Calculated properties

a mean-field microkinetic model on RPBE//rev-vdW-DF2 (worse than guessing on published processes) gives thermal ALD of Ir on Ir(211) from Ir(EtCp)(cod), then H2O (doses: 10 Pa for 2 s then 100 Pa for 10 s, with 5 s purges, cod: 1,5-cyclooctadiene) (remark: this model missed its lab check; every site acts as a step edge in the model; the precursor already loosens a ligand as it lands; the model has no sink for the precursor's carbon, so any that stays limits growth; no growth of Ir, with solid C favoured; that may be false, as this functional puts deposition too far uphill; not yet steady) a net areal density of Ir atoms added per cycle at 200 °C of 0.00 atoms/nm².